DFT results

1. hydrogen interstitial (H_i) in amorphous In-Ti oxide with In:Ti = 5:1, model 5 (155 atoms/cell): r2SCAN + transition-state theory (remark: a learned potential made the glass; the activation energy is too high, to judge by measurements on In-Ga-Zn oxides) effective activation energy of defect diffusion, charge state +1, 100 to 400 °C 1.32 eV, Arrhenius pre-exponential of the diffusivity as log10(D_0 in cm²/s), q = +1, T = 100–400 °C -0.7